DFT results

Task: estimate the r²SCAN result for a neutral missing Ru atom (VRu) in Ti$_{2}$MoRu (P4/mmm) (32-atom supercell, referenced to the pure elements).
Answer: energy of formation 3.42 eV

Q: What does r²SCAN give for a neutral Cu antisite on the Ag site (CuAg) in AgCu$_{2}$I$_{4}$ (I-4) (supercell size: 35 atoms)?
A: The mean radial displacement of the defect's first coordination shell (positive outward) is -0.202 Å and the maximum displacement of a host atom from its unrelaxed position is 0.208 Å.

Task: estimate the r²SCAN result for a K$_{2}$Li$_{2}$SnTe$_{4}$(110) slab (Fmm2) (film thickness 8.6 Å) (remark: doubtful: it includes the strain energy of another functional's geometry).
Answer: surface formation energy 0.22 J m⁻²

Task: estimate the r²SCAN result for a neutral K antisite on the Cs site (KCs) in CsK$_{2}$Cu$_{3}$Sb$_{2}$ (R-3m) (supercell size: 32 atoms).
Answer: mean radial displacement of the defect's first coordination shell (positive outward) -0.061 Å and maximum displacement of a host atom from its unrelaxed position 0.190 Å

Task: estimate the HSE result for a Fe$_{4}$Co$_{3}$PtNi$_{2}$(110) slab (P4mm) (film thickness 8.0 Å).
Answer: theoretical bandgap 0.00 eV

Task: estimate the r2SCAN+rVV10 result for a ScBi$_{3}$O$_{6}$(010) slab (P2$_{1}$/c) (film thickness 12.3 Å).
Answer: theoretical bandgap 2.70 eV

Task: estimate the SCAN+rVV10 result for BaGe7As6P6 (P-1) (remark: doubtful: it includes the strain energy of another functional's geometry).
Answer: energy relative to the composition-weighted average of BaGe$_{7}$P$_{12}$ and BaGe$_{7}$As$_{12}$ in their R-3 forms 13.71 meV per atom

Task: estimate the LDA result for the (100) surface of Zr2ZnAl (I4/mmm) (4.3 Å film).
Answer: DOS near E$_{F}$ (about ±0.2 eV) 1.720 states/eV per atom